Formula  Space group  System  Method  Remark  Result
GaN  -  complex of manganese incorporated on the gallium sublattice and a gallium vacancy, charge -2, spin 3/2, about Cs symmetry, nucleus: Ga with 4 N at 1.94 to 1.96 Å, 3.21 Å from the atom with the most spin, mean of 2 alike  HSE06  may be spin-contaminated  ⁶⁹Ga nuclear quadrupole coupling eQV_zz/h 4.58 MHz; EFG asymmetry parameter η 0.53; Voronoi atomic spin population ρ 0.003 electrons; s-orbital spin population in the atom's PAW sphere 0.001 electrons; site-projected net spin of p character (PAW sphere) 0.001 electrons
beta-Ga2O3  C2/m  Li on Ga's site next to Si on Ga's site, charge 0, spin 1/2, on the Ga site with 4 O at a mean 1.84 Å and the Ga site with 4 O at a mean 1.84 Å, about C1 symmetry, nucleus: Ga with 6 O at 1.93 to 2.08 Å, 2.01 Å from the atom with the most spin  DD-PBE0 on HSE06 geometries  -  ⁶⁹Ga nuclear quadrupole coupling eQV_zz/h 10.5 MHz; Voronoi atomic spin population ρ -0.006 electrons